Computed values

Calculations on a carbon substitutional on nitrogen in dioxomolybdenum(VI) nitrate (MoO2(NO3)2) (P21/c, no. 14) with the study of a defect in DD-RSH-CAM (with r2SCAN+rVV10's lattice and size correction) yield a donor ionisation energy EC − ED calculated with DD-RSH-CAM of 5.59 eV, an acceptor charge transition level (CTL) of the defect above EV in DD-RSH-CAM of 4.22 eV and a deepest defect level from the nearest band edge (DD-RSH-CAM) of 2.84 eV.
With the study of a defect in DD-RSH-CAM (with r2SCAN+rVV10's lattice and size correction), we obtain for Ga on Se's site in beta-InSe (P63/mmc) a donor ionisation energy EC − ED calculated with DD-RSH-CAM of 0.43 eV, an acceptor charge transition level (CTL) of the defect above EV in DD-RSH-CAM of 1.39 eV and a deepest defect level from the nearest band edge (DD-RSH-CAM) of 0.43 eV.
With a hydrogen-like model (on r2SCAN+rVV10's band mass), we obtain for a native gallium interstitial in InGa7Sb8 (F-43m, no. 216) (remark: a hydrogen-like estimate) a donor ionisation energy EC − ED calculated with DD-RSH-CAM of 0.00 eV and a deepest defect level from the nearest band edge (DD-RSH-CAM) of 0.00 eV.
With a hydrogen-like model (on r2SCAN's band mass), we obtain for the silver interstitial in zinc monoxide (ZnO) (remark: a hydrogen-like estimate) a donor ionisation energy EC − ED calculated with DD-RSH-CAM of 0.03 eV.
Calculations on the nitrogen interstitial in 8H-carborundum (P63mc, no. 186) with the study of a defect in DD-RSH-CAM (with r2SCAN's lattice and size correction) yield a donor ionisation energy EC − ED calculated with DD-RSH-CAM of 1.69 eV, an acceptor charge transition level (CTL) of the defect above EV in DD-RSH-CAM of 2.41 eV and a deepest defect level from the nearest band edge (DD-RSH-CAM) of 1.20 eV.
With the study of a defect in DD-RSH-CAM (with r2SCAN's lattice and size correction), we obtain for a calcium-on-magnesium antisite in Ca2MgO3 (P-3m1, no. 164) a donor ionisation energy EC − ED calculated with DD-RSH-CAM of 6.32 eV and a deepest defect level from the nearest band edge (DD-RSH-CAM) of 1.26 eV.
Calculations on the aluminum interstitial in tetragonal zinc diphosphide with a hydrogen-like model (on r2SCAN's band mass) (remark: a hydrogen-like estimate) yield a donor ionisation energy EC − ED calculated with DD-RSH-CAM of 0.16 eV.
Calculations on interstitial Cu in Ag2(ClO4)(SCN) (C2/c) with the study of a defect in DD-RSH-CAM (with r2SCAN's lattice and size correction) yield a donor ionisation energy EC − ED calculated with DD-RSH-CAM of 2.93 eV, an acceptor charge transition level (CTL) of the defect above EV in DD-RSH-CAM of 3.20 eV and a deepest defect level from the nearest band edge (DD-RSH-CAM) of 2.86 eV.
With the study of a defect in DD-RSH-CAM (with r2SCAN+rVV10's lattice and size correction), we obtain for a gallium-on-zinc antisite in AgZnGaTe3 (Cm, no. 8) a donor ionisation energy EC − ED calculated with DD-RSH-CAM of 0.10 eV, an acceptor charge transition level (CTL) of the defect above EV in DD-RSH-CAM of 1.19 eV and a deepest defect level from the nearest band edge (DD-RSH-CAM) of 0.10 eV.
Calculations on a tellurium substitutional on tin in Ca6Sn2O (Fm-3m, no. 225) with a hydrogen-like model (on r2SCAN's band mass) (remark: a hydrogen-like estimate) yield a donor ionisation energy EC − ED calculated with DD-RSH-CAM of 0.00 eV and a deepest defect level from the nearest band edge (DD-RSH-CAM) of 0.01 eV.
Calculations on the hydrogen interstitial in In2TeS5 (P1, no. 1) with the study of a defect in DD-RSH-CAM (with r2SCAN+rVV10's lattice and size correction) yield a donor ionisation energy EC − ED calculated with DD-RSH-CAM of 1.21 eV, an acceptor charge transition level (CTL) of the defect above EV in DD-RSH-CAM of 1.91 eV, a deepest defect level from the nearest band edge (DD-RSH-CAM) of 1.21 eV and a H⁺ interstitial formation energy for EF at the top of the valence band (DD-RSH-CAM, chemical potential set by H2 gas) of -1.20 eV.
With the study of a defect in DD-RSH-CAM (in r2SCAN+rVV10's lattice), we obtain for a sodium substitutional on bismuth in Bi4GeS7 (P-3m1, no. 164) a donor ionisation energy EC − ED calculated with DD-RSH-CAM of 0.39 eV, an acceptor charge transition level (CTL) of the defect above EV in DD-RSH-CAM of 0.66 eV and a deepest defect level from the nearest band edge (DD-RSH-CAM) of 0.39 eV.
Calculations on interstitial H in MgIn2N2 (R-3m) with a hydrogen-like model (on r2SCAN's band mass) (remark: a hydrogen-like estimate) yield a donor ionisation energy EC − ED calculated with DD-RSH-CAM of 0.00 eV and a deepest defect level from the nearest band edge (DD-RSH-CAM) of 0.00 eV.
With a hydrogen-like model (on r2SCAN+rVV10's band mass), we obtain for a selenium-on-arsenic antisite in AgGa2AsSe2 (I-4m2, no. 119) (remark: a hydrogen-like estimate) a donor ionisation energy EC − ED calculated with DD-RSH-CAM of 0.01 eV and a deepest defect level from the nearest band edge (DD-RSH-CAM) of 0.01 eV.
With the study of a defect in DD-RSH-CAM (with r2SCAN's lattice and size correction), we obtain for the oxygen interstitial in Zn4Se3S (P-43m, no. 215) a donor ionisation energy EC − ED calculated with DD-RSH-CAM of 2.63 eV, an acceptor charge transition level (CTL) of the defect above EV in DD-RSH-CAM of 2.22 eV and a deepest defect level from the nearest band edge (DD-RSH-CAM) of 1.02 eV.
Calculations on interstitial Ag in SnBrCl (Pnma) with the study of a defect in DD-RSH-CAM (with r2SCAN+rVV10's lattice and size correction) yield a donor ionisation energy EC − ED calculated with DD-RSH-CAM of 1.07 eV, an acceptor charge transition level (CTL) of the defect above EV in DD-RSH-CAM of 2.86 eV and a deepest defect level from the nearest band edge (DD-RSH-CAM) of 1.07 eV.
Calculations on the zinc interstitial in alpha-tetraphosphorus trisulfide (Pnma, no. 62) with the study of a defect in DD-RSH-CAM (with r2SCAN+rVV10's lattice and size correction) yield a donor ionisation energy EC − ED calculated with DD-RSH-CAM of 2.12 eV, an acceptor charge transition level (CTL) of the defect above EV in DD-RSH-CAM of 3.69 eV and a deepest defect level from the nearest band edge (DD-RSH-CAM) of 2.07 eV.
Calculations on a lithium substitutional on zinc in zinc orthosilicate (Zn2SiO4) (Pbca, no. 61) with the study of a defect in DD-RSH-CAM (with r2SCAN's lattice and size correction) yield a donor ionisation energy EC − ED calculated with DD-RSH-CAM of 4.96 eV, an acceptor charge transition level (CTL) of the defect above EV in DD-RSH-CAM of 2.49 eV and a deepest defect level from the nearest band edge (DD-RSH-CAM) of 2.49 eV.
With the study of a defect in DD-RSH-CAM (with r2SCAN+rVV10's lattice and size correction), we obtain for the chlorine interstitial in Ga2GeI8 (C2/m, no. 12) a donor ionisation energy EC − ED calculated with DD-RSH-CAM of 1.86 eV, an acceptor charge transition level (CTL) of the defect above EV in DD-RSH-CAM of 1.39 eV and a deepest defect level from the nearest band edge (DD-RSH-CAM) of 1.39 eV.
With a hydrogen-like model (on r2SCAN's band mass), we obtain for interstitial Na in GaAl3As4 (P-43m) (remark: a hydrogen-like estimate) a donor ionisation energy EC − ED calculated with DD-RSH-CAM of 0.02 eV and a deepest defect level from the nearest band edge (DD-RSH-CAM) of 0.02 eV.
With the study of a defect in DD-RSH-CAM (with r2SCAN+rVV10's lattice and size correction), we obtain for a native zinc interstitial in Mg3ZnSe4 (P-43m, no. 215) a donor ionisation energy EC − ED calculated with DD-RSH-CAM of 0.93 eV and a deepest defect level from the nearest band edge (DD-RSH-CAM) of 0.93 eV.
With the study of a defect in DD-RSH-CAM (on r2SCAN+rVV10's structures), we obtain for the selenium interstitial in Al2SbAs (P-4m2, no. 115) a donor ionisation energy EC − ED calculated with DD-RSH-CAM of 1.38 eV and a deepest defect level from the nearest band edge (DD-RSH-CAM) of 0.04 eV.
Calculations on a native phosphorus interstitial in Cd2GeSiP4 (I-4, no. 82) with the study of a defect in DD-RSH-CAM (with r2SCAN's lattice and size correction) yield a donor ionisation energy EC − ED calculated with DD-RSH-CAM of 1.04 eV, an acceptor charge transition level (CTL) of the defect above EV in DD-RSH-CAM of 1.48 eV and a deepest defect level from the nearest band edge (DD-RSH-CAM) of 1.04 eV.
Calculations on a zinc substitutional on gallium in Ga2Al4O8(O2) (Pnnm, no. 58) with the study of a defect in DD-RSH-CAM (with r2SCAN's lattice and size correction) yield a donor ionisation energy EC − ED calculated with DD-RSH-CAM of 6.29 eV, an acceptor charge transition level (CTL) of the defect above EV in DD-RSH-CAM of 3.38 eV and a deepest defect level from the nearest band edge (DD-RSH-CAM) of 3.38 eV.
With the study of a defect in DD-RSH-CAM (with r2SCAN+rVV10's lattice and size correction), we obtain for a selenium vacancy in HgCdSeS (R3m, no. 160) a donor ionisation energy EC − ED calculated with DD-RSH-CAM of 0.18 eV and a deepest defect level from the nearest band edge (DD-RSH-CAM) of 0.18 eV.
With a hydrogen-like model (on r2SCAN+rVV10's band mass), we obtain for a tellurium-on-arsenic antisite in beta-diarsenic tritelluride (remark: a hydrogen-like estimate) a donor ionisation energy EC − ED calculated with DD-RSH-CAM of 0.00 eV and a deepest defect level from the nearest band edge (DD-RSH-CAM) of 0.00 eV.
Calculations on the oxygen interstitial in BiIn2Se4I (Pnma, no. 62) with the study of a defect in DD-RSH-CAM (with r2SCAN+rVV10's lattice and size correction) yield a donor ionisation energy EC − ED calculated with DD-RSH-CAM of 1.64 eV, an acceptor charge transition level (CTL) of the defect above EV in DD-RSH-CAM of 1.59 eV and a deepest defect level from the nearest band edge (DD-RSH-CAM) of 0.87 eV.
Calculations on the hydrogen interstitial in AgCuGa2O4 (P-6m2, no. 187) with the study of a defect in DD-RSH-CAM (with r2SCAN's lattice and size correction) yield a donor ionisation energy EC − ED calculated with DD-RSH-CAM of 1.50 eV, a deepest defect level from the nearest band edge (DD-RSH-CAM) of 0.81 eV and a H⁺ interstitial formation energy for EF at the top of the valence band (DD-RSH-CAM, chemical potential set by H2 gas) of 0.94 eV.
With the study of a defect in DD-RSH-CAM (with r2SCAN's lattice and size correction), we obtain for the iron interstitial in Mg2Ge2As3P (C2, no. 5) a donor ionisation energy EC − ED calculated with DD-RSH-CAM of 0.31 eV, an acceptor charge transition level (CTL) of the defect above EV in DD-RSH-CAM of 1.93 eV and a deepest defect level from the nearest band edge (DD-RSH-CAM) of 0.67 eV.